Calculated properties

4H-SiC (space group P6_3mc), substitutional In on the C site (In_C), at the 2b Wyckoff position with 4 Si nearest neighbours, average distance 1.88 Å by DD-RSH-CAM (remark: this method missed its lab check on levels) -> emission width at 300 K (hole capture at charge -1) 0.39 eV